- cubic InHgBr (No. 216): DFT (PBEsol) lowest ω$_{opt}$(Γ) (< 0 if imaginary) 53.04 cm-1, mean electronic dielectric constant ε$_∞$ 8.851, n$_{avg}$ (long-wavelength limit, mean over directions) 2.975, n$_e$ − n$_o$ 0.000
- CsRbCd2Bi2 (P4mm): MACE-MPA-0 (machine-learned potential) lowest ω$_{opt}$(Γ) (< 0 if imaginary) 35.10 cm-1
- rhombohedral Fe$_2$LiIO$_6$ (No. 146): CAM-B3LYP lowest ω$_{opt}$(Γ) (< 0 if imaginary) -65.21 cm-1
- Ti6C (P-31m), on the lattice of Ti6N: HSE06 hybrid DFT lowest ω$_{opt}$(Γ) (< 0 if imaginary) 154.5 cm-1
- ScCu2In (Fm-3m), on the lattice of GdCu2In: LDA+U lowest ω$_{opt}$(Γ) (< 0 if imaginary) 83.06 cm-1
- cubic TlLi$_3$ (No. 225), (111) biaxial strain, ε$_∥$ = +1%, ε$_⊥$ = 0: PET-OMAD-S (machine-learned potential) lowest ω$_{opt}$(Γ) (< 0 if imaginary) 177.4 cm-1
- TaIr5 (Cmmm), +1.5% biaxial strain in the (001) plane, other dimensions held: HSE06 hybrid DFT lowest ω$_{opt}$(Γ) (< 0 if imaginary) 109.5 cm-1
- tetragonal GaNi$_2$V (No. 123): PET-OMat-S (machine-learned potential) lowest ω$_{opt}$(Γ) (< 0 if imaginary) 139.4 cm-1
- trigonal HgCdSSe (No. 156): r2SCAN meta-GGA lowest ω$_{opt}$(Γ) (< 0 if imaginary) 16.99 cm-1
- rhombohedral Sn$_3$Si$_4$ (No. 166): PET-MAD-S 1.6 (machine-learned potential) lowest ω$_{opt}$(Γ) (< 0 if imaginary) 30.45 cm-1, lattice thermal conductivity at 300 K, averaged over x, y and z 32.69 W/mK, lattice contribution to the thermal conductivity normal to the c axis at 300 K 37.47 W/mK, κ$_L$ along the c axis at 300 K 23.12 W/mK, average lattice thermal conductivity of the isotopically pure crystal at 300 K 36.31 W/mK
- monoclinic Bi$_2$ZnF$_8$ (No. 12): WC lowest ω$_{opt}$(Γ) (< 0 if imaginary) 74.62 cm-1
- rhombohedral SnPb$_3$MgS$_5$ (No. 160), -1.2% uniaxial strain parallel to [0001]: PET-OMAD-S (machine-learned potential) lowest ω$_{opt}$(Γ) (< 0 if imaginary) 34.54 cm-1